Computed values

| crystal | system | theory | remark | result |
|---|---|---|---|---|
| N on O's site in a stack of monoclinic HfO2(010) between TiN(001) electrodes with 3.7 more O per nm² | 2.1 Å from the electrode's outer plane at interface 1, at a site bonded to 2 Hf + 1 Ti, 9.4×10¹³ per cm² | DFT (PBEsol) | one site in one model | electrons donated by the defect to the electrode (Bader) -0.22; charge state of the N atom by Bader charge partitioning -1.54 e |
| Al on Hf's site in a stack of orthorhombic Hf0.5Zr0.5O2 between TiN(111) electrodes with 5.6 more O per nm² | 3.1 Å from the electrode's outer plane at interface 1, in the orthorhombic Hf0.5Zr0.5O2, at a site bonded to 7 O, 6.3×10¹³ per cm² | DFT (PBEsol) | one site in one model | electrons donated by the defect to the electrode (Bader) -0.35; charge state of the Al atom by Bader charge partitioning 2.52 e |
| Cl on O's site in a stack of amorphous Al2O3 between Mo(110) electrodes | mixed Al/Mo site (1 Al, 3 Mo), 1.8 Å from the electrode's outermost plane at interface 1, 8.9×10¹³ cm⁻² | r2SCAN meta-GGA | one site in one model; includes another atom's leaving its site | electrons donated by the defect to the electrode (Bader) 0.30; nearest-neighbour distance of the Cl atom (Cl–Mo) 2.39 angstrom; charge state of the Cl atom by Bader charge partitioning -0.68 e |
| F replacing O in the TiN(001) / a-ZrO2 / TiN(001) stack with 5.2 O atoms per nm² in excess | mixed Ti/Zr site (1 Ti, 2 Zr), 1.9 Å from the electrode's outermost plane at interface 1, 8.6×10¹³ cm⁻² | DFT (PBEsol) | one site in one model | electrons donated by the defect to the electrode (Bader) 0.31; charge state of the F atom by Bader charge partitioning -0.78 e |
| N on O's site in a stack of monoclinic HfO2(010) between W(110) electrodes with 5.6 more O per nm² | 1.7 Å from the electrode's outer plane at interface 1, at a site bonded to 2 Hf + 2 W, 9.4×10¹³ per cm² | LAK | one site in one model | electrons donated by the defect to the electrode (Bader) -0.34; charge state of the N atom by Bader charge partitioning -1.67 e |
| Al in place of Hf in a stack of (010) monoclinic HfO2 between (110) Mo electrodes | mixed Mo/O site (1 Mo, 5 O), 2.9 Å from the electrode's outermost plane at interface 1, 9.4×10¹³ cm⁻² | HSE06 hybrid DFT | one site in one model; includes another atom's leaving its site | electrons donated by the defect to the electrode (Bader) -0.47; charge state of the Al atom by Bader charge partitioning 2.57 e |